Ir(111)-(2×2) with 0.25 ML of O in fcc sites, surface Ir atom (bonded to 9 Ir, and to C of the adsorbate; 1.2 Å below the adsorbate-free surface's top heavy atom) beside intact adsorbed CpH, at a coverage of 0.98/nm² by RPBE ΔSCF on r²SCAN+rVV10 geometries (remark: its lab check passed, but had no case like this; a bond of the surface opens) -> binding energy of the Ir 4f7/2 photoemission line (zero at the Fermi level, calibrated using one measured line) 60.60 eV, Ir 4f7/2 core-level shift with respect to the substrate line -0.20 eV